Calculated properties

perovskite SrZrO3 with 1 Zn for Zr and 2 Nb for Zr in 8 formula units, lowest arrangement found, stress-free, space group P-1, pseudocubic axes a ≤ b ≤ c, single domain at 0 K and fixed strain by r²SCAN+rVV10 with PBEsol's Born charges and ε∞ (remark: not checked against measurements) => relative permittivity ε_r in the b direction from the D–E chord between ±1 MV/cm 46.3, induced dipole moment per unit volume along b in a 1 MV/cm field 4.01 μC/cm2, b-axis energy storage density (ESD) at 1 MV/cm 2.01 J/cm³
HfO2/SiO2 gate stack on Si(110), O vacancy (charge 0; 4.8 Å into the amorphous HfO2 from the SiO2/HfO2 interface nearest the channel's upper face; nearest its centre are Hf at 1.9 Å, Hf at 2.1 Å and O at 2.5 Å) in a stack by PBEsol on HSE06 geometries (remark: atoms' shifts narrowly missed their lab check; one small model of the interface) => change in initial-state O 1s binding energy caused by the defect at one atom 3.5 Å from its centre -0.26 eV, change in initial-state O 1s binding energy caused by the defect at one atom 3.7 Å from its centre -0.09 eV
diamond cubic Si (Fd-3m), Au on Si's site next to Sn on Si's site, charge +1, spin 1, about C3v symmetry, nucleus: Si with 4 Si at 2.34 to 2.36 Å, 3.91 Å from the atom with the most spin, mean of 6 alike by hybrid DFT (HSE06) (remark: the ground state is unsure) => net spin within the atom's Voronoi cell 0.036 electrons, net s-electron spin within the atom's projector augmented-wave sphere 0.001 electrons, integrated p spin density inside the atomic PAW sphere 0.011 electrons, d contribution to the site's PAW-sphere spin magnetisation 0.004 electrons
amorphous In-Ga-Zn oxide (In:Ga:Zn = 10:1:1), O atom (bonded to 2 In and 1 Zn; to 3 In and 1 Zn without the defect; 3.50 Å from the defect) at an O vacancy (charge +2; the missing O was bonded to 2 In and 2 Zn; nearest metals Zn at 2.2 Å, In at 2.3 Å, In at 2.5 Å, Zn at 2.5 Å and In at 3.4 Å) by LAK on r²SCAN geometries (remark: such values missed their lab check; a learned potential made the glass) => ¹⁷O quadrupolar coupling constant C_Q 3.64 MHz
amorphous In-Ga-Zn oxide (In:Ga:Zn = 5:1:6), metal with a share of the trapped electrons at an O vacancy (charge 0) by r²SCAN ΔSCF (remark: not checked against measurements; a learned potential made the glass; some sites may ionize in a larger cell; some sites include a lasting rearrangement of the glass) => average Ga 2p chemical shift at 7 gallium sites from the mean gallium binding energy in the defect-free film -0.44 eV, Ga 2p binding energy minus its mean value in the defect-free film (minimum over 7 Ga sites) -0.90 eV, Ga 2p core-level shift (CLS) from the mean Ga 2p BE of the defect-free film, maximum across the 7 sites that are Ga 0.01 eV, 1σ spread of the Ga 2p core-level binding-energy shift over 7 sites where that atom is Ga 0.27 eV, average In 3d chemical shift at 26 indium sites from the mean indium binding energy in the defect-free film -0.30 eV, In 3d binding energy minus its mean value in the defect-free film (minimum over 26 In sites) -0.76 eV
amorphous ternary oxide containing indium and gallium in a mole ratio of 2 to 1, O atom (bonded to 2 In and 2 Ga; 2.63 Å from the defect) at an O vacancy holding one H (charge -1; as H on metal; the missing O was bonded to 2 In and 1 Ga; nearest metals Ga at 1.8 Å, In at 2.0 Å, In at 2.4 Å, In at 3.4 Å and In at 3.5 Å) by LAK on r²SCAN geometries (remark: such values missed their lab check; a learned potential made the glass; it may ionize in a larger cell; metals trap two of the electrons, and in HSE06 such forms are almost never as stable as charge +1; includes a lasting rearrangement of the glass) => ¹⁷O quadrupolar coupling constant C_Q 1.83 MHz
GeSe glass, reaction Ge-Ge + NH3 → Ge-NH2 + H-Ge of one molecule with one Ge-Ge bond, at one 2.5 Å bond picked for a low transition state and for a low product, with the attacked Ge bonded to 3 Se and 1 Ge, and the leaving Ge to 4 Ge at angles of 82°, 107° and 112° to the bond by r²SCAN+rVV10 (remark: a learned potential made the glass) => zero-point energy correction to the pre-reaction complex energy (relative to the free gas and the empty glass) 0.11 eV, ΔZPE‡ relative to the separated gas molecule and glass host -0.08 eV, ZPE correction to ΔE_rxn (relative to the separated gas molecule and glass) -0.03 eV
ZrSSe (Se-Zr-S from the bottom) on SnS2 bilayer with the top layer displaced halfway from the AbC AcB toward the AbC BaC stacking, sites lettered from the bottom, anions in capitals, strained to a common lattice by rev-vdW-DF2 (remark: not checked against measurements) => change in electrostatic potential from the bottom vacuum to the top vacuum 39.1 mV
amorphous ternary oxide containing indium and gallium in a mole ratio of 1 to 2, Ga atom (bonded to 4 O; 3.04 Å from the defect) at an O vacancy holding two H (charge +2; as one H on metal and a hydroxyl; the missing O was bonded to 1 In and 2 Ga; nearest metals Ga at 1.9 Å, In at 2.2 Å, Ga at 2.5 Å, Ga at 2.8 Å and Ga at 3.6 Å) by DFT (r2SCAN) (remark: not checked against measurements; a learned potential made the glass; without the cell's charged background, about 0.2 eV higher per unit of positive charge; with the core hole its sign may differ) => initial-state Ga 1s core-level binding energy shift relative to the Ga average in the defect-free film 0.03 eV, initial-state chemical shift of the Ga 1s XPS binding energy from the same atom's defect-free value 0.02 eV
SiH2Cl2 adsorbed on bare IrO2(110), coverage 0.83 per nm², intact by vdW-DF2 (remark: the same calculation in r2SCAN+rVV10 missed its lab check; the thin slab distorts; at best metastable, as a reacted form is lower in r2SCAN+rVV10) => E_ad (negative values indicate attraction to the surface) -1.34 eV
gas-phase dissociative electron attachment e⁻ + V(NtBu)H3 → VH3 + NtBu⁻ by PBE0-D3(BJ)//ωB97X-D3(BJ) (remark: not checked against measurements; the double hybrid and the other functionals disagree) => reaction threshold energy from thermochemistry at 0 K 3.75 eV
wurtzite AlN, aluminum self-interstitial (Al_i), net spin 1 μB at charge +2 and 0 μB at charge +1 by DD-r²SCAN + one-dimensional multiphonon theory with HSE06 coupling (remark: one charge is never the lowest (negative U); other routes probably dominate; such values missed their lab check badly, and real capture can be far faster) => direct MPE electron capture cross section at 300 K (initial charge +2) 2.3e-17 cm²
rock-salt PbS, substitutional magnesium on the lead site (Mg_Pb), with the pure elements as reservoirs by hybrid DFT (HSE06) (remark: not checked against measurements) => energy of defect formation with the Fermi level at the gap centre -1.60 eV, lowest-formation-energy charge state at midgap 0.00 e, defect formation energy at the valence band maximum (q = 0) -1.60 eV
sapphire (Al2O3), carbon–carbon defect pair (C_O–C_O), charge +1, spin 1/2, about C1 symmetry, nucleus: Al with 5 O at 1.84 to 2.02 Å and 1 C at 2.10 Å, 3.0 Å from the atom with the most spin by hybrid DFT (HSE06) => ²⁷Al nuclear quadrupole coupling constant (NQCC) -3.36 MHz, quadrupole asymmetry parameter 0.81, net spin within the atom's Voronoi cell 0.068 electrons, net s-electron spin within the atom's projector augmented-wave sphere 0.018 electrons, integrated p spin density inside the atomic PAW sphere 0.025 electrons, d contribution to the site's PAW-sphere spin magnetisation 0.009 electrons
Sb2Te3, recoiling Te atom, tetradymite structure, bonded to 3 Sb, 140-atom cell at 0 K, at r2SCAN+rVV10's lattice, kicked about 3° off [11-20], 42° from pointing at a bonded neighbour, on a line that passes 0.2 Å from the Te atom 4.3 Å ahead, one trajectory after a recoil of 8.29 eV by PBEsol on r²SCAN geometries (remark: not checked against measurements) => total formation energy of the relaxed residual defects 2.02 eV
V_O+F near the SiO2-on-Si(001) interface (model 3), 0.3 Å into the Si from interface 1 by hybrid DFT (HSE06) (remark: one site in one model; not checked against measurements) => energy change on passivation, with atoms exchanged with F2 molecules and the Fermi level at the centre of the silicon band gap (negative if energy is released) -3.83 eV, HF passivation energy E_pass with 1/2 H2 evolved (E_F = E_v + E_g/2 of Si, exothermic if negative) -0.92 eV
gas-phase formation of TaH(CH3O)4 and CH3OSiH2SiH3 from Ta(CH3O)5 and Si2H6 via ligand exchange by transition-state theory with Eckart tunneling on PW6B95-D3(BJ)//ωB97X-D3(BJ) (remark: not checked against measurements) => log10(k_∞/cm³ molecule⁻¹ s⁻¹) at 100 °C -19.2, log10(k_∞/cm³ molecule⁻¹ s⁻¹) at 200 °C -18.5, log10(k_∞/cm³ molecule⁻¹ s⁻¹) at 300 °C -17.9, log10(k_∞/cm³ molecule⁻¹ s⁻¹) at 400 °C -17.6
Si0.5Ge0.5(100)-(2×1):Cl with one Cl per dimer atom, F atom (bonded to Si of the surface) of reacted XeF2 (split into Xe (with no bond to the surface), F (on Ge and Si) and F (on Si)), coverage 0.82 per nm² by PBEsol ΔSCF on r²SCAN+rVV10 geometries (remark: not checked against measurements; one random arrangement of the alloy; other products may be lower) => E_B(F 1s) − E_B(F 1s, F bonded to Xe in XeF2 gas) -0.82 eV
single W atom adsorbed on the Rh(111) surface at a biaxial tensile strain of 1.5% by r²SCAN+rVV10 (remark: not checked against measurements; the slab's magnetism may be an artefact) => adatom migration barrier for hopping in the most favourable direction 0.472 eV
gas-phase adduct of RhCl3 with SiHCl3 preceding the silylation step that forms Rh(SiCl3)Cl2 and HCl, singlet by ωB97X-D3(BJ) => H-Cl bond distance (bond that forms during the reaction) 2.26 Å, Mayer bond order of the new H–Cl bond made by the reaction 0.06
O vacancy with added NH near the interface of SiO2 on the polar faces of 4H-SiC, 0.7 Å into the amorphous SiO2 from interface 2, the C face, (000-1), of 4H-SiC against SiO2 by DFT (r2SCAN) (remark: one site in one model; the defect moves or rebonds away from this site; its rebonding leaves an atom further out short of a bond; not checked against measurements) => NH-radical binding energy (bound if >0), q = -2 before and after binding 4.82 eV
monoclinic CoGe, (010) top surface, current along [001], single crystal with fully diffuse surfaces by r²SCAN + a Boltzmann size-effect model (remark: not checked against measurements; its bulk resistivity comes from a calculation that missed its lab check) => electrical resistivity as a 5 nm thin film at 295 K 60.8 μΩ·cm, electrical resistivity as a 10 nm thin film at 295 K 50.2 μΩ·cm, electrical resistivity as a 20 nm thin film at 295 K 43.7 μΩ·cm
gaseous Te(NEt2)(OH), name: (diethylamido)(hydroxo)tellurium by binary-encounter-Bethe (BEB) theory on G0W0 levels//ωB97X-D3(BJ) (remark: not checked against measurements) => k_ion (Maxwellian electrons, k_BT = 2 eV) 1e-15 m³/s, k_ion (Maxwellian electrons, k_BT = 3 eV) 6.3e-15 m³/s, k_ion (Maxwellian electrons, k_BT = 5 eV) 3.5e-14 m³/s, k_ion (Maxwellian electrons, k_BT = 10 eV) 1.6e-13 m³/s
Pt (#225), substitutional Os on the Pt site at the 1/2⟨110⟩ 60° dislocation, Burgers vector 1/2⟨110⟩, line along ⟨110⟩, glide plane (111), one defect per 8.3 Å of line by DFT-PBEsol (remark: the same calculation in r2SCAN missed its lab check in other metals; only the best place tried, as it's hardly bound or is repelled) => binding energy to the dislocation (positive = attractive) -0.01 eV
parallel bilayer of GaSe-type GaTe in AbbA AbbA stacking, sites lettered from the bottom, anions in capitals by rev-vdW-DF2 (remark: not checked against measurements; sensitive to the choice of valence shells) => sliding energy measured from the AbbA BccB registry 86.76 meV per unit cell, interlayer separation measured between the facing planes of atoms 4.218 Å
unpassivated (110) face of rutile-structured SnO2, ordered monolayer of the amine C8H19N (R-NH2 → RNH2*, R = octyl), 4.66 molecules per nm², 2 per cell by optB88-vdW on rev-vdW-DF2 geometries (remark: this kind of calculation missed its lab check; sensitive to the slab's thickness; such changes were mostly too negative; not every molecule is bonded to the surface) => work function change upon coating (vacuum level shift, no band bending) -2.10 eV
gas-phase addition MoO2Cl2 + SiH3N(CH3)2 → MoO(N(CH3)2)(SiH3O)Cl2 by ωB97X-D3(BJ) => charge on the molybdenum centre in the product by Hirshfeld partitioning 0.88 e, charge on the silicon centre in the product by Hirshfeld partitioning 0.36 e
amorphous In-Ga-Zn-O (In:Ga:Zn = 2:1:2), O atom (bonded to 2 In, 1 Ga and 1 Zn; 3.31 Å from the defect) at interstitial H (charge -1; as a hydroxyl; nearest metals Zn at 2.4 Å, Zn at 2.5 Å, In at 2.7 Å, In at 2.9 Å and In at 3.0 Å) by DFT (r2SCAN) (remark: not checked against measurements; a learned potential made the glass; it may ionize in a larger cell; metals trap two of the electrons, and in HSE06 such forms are almost never as stable as charge +1; includes a lasting rearrangement of the glass; without the cell's charged background, about 0.2 eV higher per unit of positive charge; with the core hole its sign may differ) => initial-state O 1s core-level binding energy shift relative to the O average in the defect-free film -0.03 eV, initial-state chemical shift of the O 1s XPS binding energy from the same atom's defect-free value -0.05 eV
[Pb(C2O4)(OH)(H2O)]⁻(aq), distorted seesaw, singlet, ligand bound by 2 carboxyl O; ligand, in any protonation state: oxalate by ωB97M-V/SMD//B3LYP-D4 with no outer waters => IAO charge on Pb 1.24 e, q_IAO(oxalate) -1.63 e, net IAO charge on coordinated hydroxide -0.67 e, IAO charge on the water ligand 0.06 e, highest IAO charge on any H atom 0.417 e
monoclinic HfO2(001) surface after amination, with 3.8 bridging NH2 per nm² and 3.8 bridging OH per nm², band of the rock of CH3 bonded to Si (the 3rd highest in wavenumber of 3 such; one mode per cell) at the reacting site after the step N-H* + SiMe3(NMe2) → N-SiMe3* + HNMe2, 1.1 nm² cell by r²SCAN+rVV10 (remark: such values missed their lab check in r2SCAN+rVV10; the product may have lower forms) => harmonic vibrational wavenumber ν̃ 664 cm^-1, ω_harm (D in place of H) 499 cm^-1
zircon (O4SiZr), fluorine–phosphorus defect pair (F_O–P_Si), charge -1, spin 1/2, about C1 symmetry by hybrid DFT (HSE06) (remark: this charge is never the stable one) => total spin-up minus spin-down population of the F atoms 0.06 electrons, total spin-up minus spin-down population of the O atoms 0.21 electrons, total spin-up minus spin-down population of the P atoms 0.04 electrons, total spin-up minus spin-down population of the Si atoms 0.02 electrons, total spin-up minus spin-down population of the Zr atoms 0.67 electrons
4H-CSi (#186), sulfur–titanium defect pair (S_C–Ti_Si), 4H polytype, charge +1, spin 1/2, on the quasi-cubic site of C and the quasi-cubic site of Si, about Cs symmetry, nucleus: S with 3 Si at 2.17 to 2.19 Å and 1 Ti at 2.39 Å, part of the defect, 2.39 Å from the atom with the most spin by PBEsol on HSE06 geometries (remark: not fully relaxed) => ³³S NQCC 7.24 MHz, net spin within the atom's Voronoi cell 0.041 electrons